First-principles data

* Rb2LaBiSe4 (P2/m): r2SCAN hole mass (harmonic mean over directions) 0.676 m_e
* In₃GaAlAs₂Sb₃ (Cm, monoclinic): r2SCAN (remark: doubtful: the gap is so narrow that the bands may be inverted) hole mass (harmonic mean over directions) 0.062 m_e
* KAgTe (P6₃/mmc, hexagonal): PBEsol hole mass (harmonic mean over directions) 0.113 m_e, shear modulus (Hill average) 15.92 GPa, Young's modulus (Hill average) 39.96 GPa, elastic constant C11 80.43 GPa, elastic constant C12 36.74 GPa
* Ba3SrTe2Br4 (Pm): HSE06+D3(BJ) hole mass (harmonic mean over directions) 0.822 m_e, shear modulus (Hill average) 9.68 GPa, Young's modulus (Hill average) 25.09 GPa, highest zone-centre vibration of the computed cell 145.8 cm⁻¹, energy of mixing from Sr2TeBr2 and Ba2TeBr2 in the R-3m structure 3.080 meV/atom, Poisson's ratio (Hill average) 0.296
* ZnGaAlS3O (P1): r2SCAN hole mass (harmonic mean over directions) 1.113 m_e, highest zone-centre vibration of the computed cell 702.9 cm⁻¹, energy of mixing from ZnGaAlS4 and ZnGaAlO4 in the I-4 structure 44.05 meV/atom
* LaCuSeTe (R3̄m, rhombohedral): r2SCAN hole mass (harmonic mean over directions) 0.732 m_e
* K₂PtSeS (C2/c, monoclinic): LDA (remark: doubtful) hole mass (harmonic mean over directions) 1.242 m_e
* Ga₃AlP₃N (Amm2, orthorhombic): TASK hole mass (harmonic mean over directions) 0.271 m_e
* ScZn₂SbS₃O₃ (P1, triclinic): SCAN+rVV10 hole mass (harmonic mean over directions) 1.357 m_e
* ScInAl2N4 (C2/m): PBEsol (remark: doubtful) hole mass (harmonic mean over directions) 0.528 m_e
* LaSeCl (Pmmn, orthorhombic): r2SCAN+D3(BJ) hole mass (harmonic mean over directions) 0.701 m_e
* Rb2Ag2ThS4 (C2/m): rev-vdW-DF2 (remark: doubtful) hole mass (harmonic mean over directions) 0.870 m_e
* YNbO₄ (P2/c, monoclinic): r2SCAN hole mass (harmonic mean over directions) 1.778 m_e, shear modulus (Hill average) 70.73 GPa, Young's modulus (Hill average) 185.3 GPa, highest zone-centre vibration of the computed cell 805.8 cm⁻¹, Poisson's ratio (Hill average) 0.310, longitudinal speed of sound in a polycrystal 6.789 km/s
* KInO₂ (P3̄m1, trigonal): PBEsol (remark: doubtful) hole mass (harmonic mean over directions) 1.449 m_e
* BeCd₄Te₅ (I4̄, tetragonal): mBEEF hole mass (harmonic mean over directions) 0.253 m_e
* Te₄SbAs₃I₄ (Cm, monoclinic): r2SCAN+D3(BJ) hole mass (harmonic mean over directions) 0.852 m_e, highest zone-centre vibration of the computed cell 208.0 cm⁻¹, energy of mixing from TeAsI and TeSbI in the P21/m structure 2.810 meV/atom
* CaB₂Se₄ (Cccm, orthorhombic): r2SCAN (remark: doubtful) hole mass (harmonic mean over directions) 0.532 m_e
* Ga₅B₃P₈ (R3m, rhombohedral): PBEsol hole mass (harmonic mean over directions) 0.248 m_e, shear modulus (Hill average) 68.21 GPa, Young's modulus (Hill average) 167.6 GPa, elastic constant C11 188.6 GPa, elastic constant C12 53.38 GPa
* Sr₂AlNbO₆ (I4/m, tetragonal): BEEF-vdW (remark: doubtful) hole mass (harmonic mean over directions) 1.216 m_e, shear modulus (Hill average) 103.9 GPa, Young's modulus (Hill average) 257.1 GPa, elastic constant C11 310.3 GPa, elastic constant C12 72.47 GPa
* Ga₃PAsSb (C222₁, orthorhombic): r2SCAN hole mass (harmonic mean over directions) 0.151 m_e
* Al₄BiAsSb₂ (R3m, rhombohedral): r2SCAN hole mass (harmonic mean over directions) 0.156 m_e
* CsNa₂ScCl₆ (R3, rhombohedral): HISS (remark: doubtful) hole mass (harmonic mean over directions) 6.323 m_e
* Al₂Ga₂As₃Sb (Amm2, orthorhombic): HSE03 hole mass (harmonic mean over directions) 0.180 m_e
* Cd₅HgZn₂Te₈ (P3m1, trigonal): r2SCAN hole mass (harmonic mean over directions) 0.231 m_e